Calculated properties

With PBEsol (partly with r²SCAN force constants) + T-matrix and Boltzmann transport, we obtain for the point defect N(O) in monoclinic gallia (threefold (two tetrahedral Ga neighbors) O site, charge -1, no free-carrier scattering, 1e20 defects/cm³) (remark: the same calculation in r2SCAN missed its lab check on dopants that give free carriers; the defect's scattering is probably a little low; the longest shear waves are probably too slow) an avg. phonon-defect scattering rate (ΔIFC only, f = 1 THz) of 0.052 ns⁻¹.